## OH-terminated α-cristobalite SiO2(101) with 4.9 single Si-OH groups per nm², band of the rock of CH3 bonded to C (mixed with the C-C stretch of CH3 bonded to C; symmetric N-C stretch of CH2 bonded to C and N; the 3rd highest in wavenumber of 7 such; one mode per cell) at the reacting site after the step O-H* + Hf(NEt2)4 → O-Hf(NEt2)3* + HNEt2, A_cell = 1.6 nm²
r2SCAN+rVV10 results
remark: the product may have lower forms
contribution of the assigned motion to the band: 23 %